Simulation summary

compound; case; functional; remark; result
clean α-Al₂O₃(0001) slab; "surface Al atom (bonded to 3 O, and to N of the adsorbate; 0.3 Å above the adsorbate-free surface's top heavy atom) beside intact adsorbed N2H4, 0.73 nm⁻² coverage"; PBEsol ΔSCF on r2SCAN+rVV10 geometries; -; Al 2p3/2 binding energy shift relative to the substrate peak -0.27 eV
bare AlN(10-10); "surface Al atom (bonded to 3 N, and to F of the adsorbate; 0.2 Å above the adsorbate-free surface's top heavy atom) beside reacted NF3 (split into N (on N) and 3 × F (on Al)), coverage 1.08 per nm²"; PBEsol ΔSCF on r2SCAN+rVV10 geometries; "its lab check passed, but had no case like this; other products may be lower"; Al 2p3/2 binding energy shift relative to the substrate peak -0.21 eV
pristine Ru(0001); "Al atom (in CH3Al; bonded to C, and to 3 Ru of the surface) of reacted AlHMe2 (split into CH4Al (on Ru) and CH3 (on Ru)), 0.99 nm⁻² coverage"; r2SCAN ΔSCF on r2SCAN+rVV10 geometries; "not checked against measurements; other products may be lower"; "core-level Al 2p3/2 binding-energy shift (relative to Al bonded to H and 2 C in gaseous AlHMe2, after adding the adsorbate-free surface's work function) -2.55 eV; initial-state part of the Al 2p3/2 shift (relative to Al bonded to H and 2 C in gaseous AlHMe2, after adding the adsorbate-free surface's work function) 0.98 eV; final-state (screening) part of the Al 2p3/2 shift (relative to Al bonded to H and 2 C in gaseous AlHMe2, after adding the adsorbate-free surface's work function) -3.53 eV"
clean (110)-oriented RuAl surface; Al atom (bonded to 2 C, and to 2 Ru of the surface) of intact adsorbed AlHMe2, 1.00 nm⁻² coverage; PBEsol ΔSCF on r2SCAN+rVV10 geometries; "its lab check passed, but had no case like this; partly dissociated, with a bond stretched by over 18%; at best metastable, as a reacted form is lower"; Al 2p3/2 binding energy shift relative to the substrate peak 0.16 eV
clean (110)-oriented NiAl surface; "surface Al atom (bonded to 6 Ni and 4 Al, and to C of the adsorbate; level with the adsorbate-free surface's top heavy atom; one of 2 alike) beside reacted CF2 (split into CF (on Al and Ni) and F (on Al)), 1.08 nm⁻² coverage"; r2SCAN ΔSCF on r2SCAN+rVV10 geometries; "its lab check passed, but had no case like this; other products may be lower"; "Al 2p3/2 binding energy shift relative to the substrate peak 0.04 eV; Al 2p3/2 CLS in the initial-state approximation, relative to the substrate peak 0.23 eV; final-state component of the Al 2p3/2 CLS (referenced to the substrate line) -0.19 eV"
OH-terminated α-cristobalite SiO₂(101) bearing 4.9 single Si–OH groups per square nanometer; "Al atom (in C3H8AlO2; bonded to 2 O, and to 2 O of the surface) of the adsorbed product of the step O-AlMe(OiPr)* + H2O → O-Al(OH)(OiPr)* + CH4 (earlier: AlMe2(OiPr) monomer binds at O-H and loses Me as CH4), 0.61 nm⁻² coverage"; HSE06 ΔSCF on r2SCAN+rVV10 geometries; "not checked against measurements; the product may have lower forms"; EB(Al 2p3/2) − EB(Al 2p3/2 of gaseous AlMe2(OiPr), site bonded to O and 2 C) 0.47 eV
InGaZnO₄ (amorphous, bare surface); Al atom (bonded to 3 Cl, and to 2 O of the surface) of intact adsorbed AlCl3, 0.86 nm⁻² coverage; r2SCAN ΔSCF on r2SCAN+rVV10 geometries; "not checked against measurements; one small patch, and a learned potential made the glass"; "Al 2p3/2 XPS peak shift in binding energy, referenced to Al with 3 bonded Cl neighbours in AlCl₃ vapour -1.90 eV; initial-state Al 2p3/2 chemical shift referenced to Al bonded to 3 Cl atoms in the free AlCl₃ molecule -0.55 eV; Al 2p3/2 BE shift due to final-state effects, referenced to Al with 3 bonded Cl neighbors in AlCl₃ vapor -1.35 eV"
bare CoSi2(111), ending in a Si-Co-Si trilayer; Al atom (bonded to 3 C, and to Si and Co of the surface) of intact adsorbed AlMe3, coverage 0.91 per nm²; RPBE ΔSCF on r2SCAN+rVV10 geometries; "not checked against measurements; at best metastable, as a reacted form is lower"; core-level Al 2p3/2 binding-energy shift (relative to Al bonded to 3 C in gaseous AlMe3, after adding the adsorbate-free surface's work function) -1.65 eV
Si(100)-(2×1) with two H atoms per dimer, one at each end; "Al atom (in C5H13AlO; bonded to O and 2 C, and to Si of the surface) of reacted AlMe2(OiPr) (inserted into a surface Si-Si bond), 0.85 nm⁻² coverage"; HSE06 ΔSCF on r2SCAN+rVV10 geometries; "not checked against measurements; other products may be lower"; EB(Al 2p3/2) − EB(Al 2p3/2 of gaseous AlMe2(OiPr), site bonded to O and 2 C) -2.09 eV
pristine Ir(111); "Al atom (in C3H9AlN; bonded to N, and to 3 Ir of the surface) of reacted AlH3(NMe3) (split into C3H9AlN (on Ir) and 3 × H (on Ir)), 0.98 nm⁻² coverage"; PBEsol ΔSCF on r2SCAN+rVV10 geometries; "not checked against measurements; other products may be lower"; core-level Al 2p3/2 binding-energy shift (relative to Al bonded to 3 H and N in gaseous AlH3(NMe3), after adding the adsorbate-free surface's work function) 0.73 eV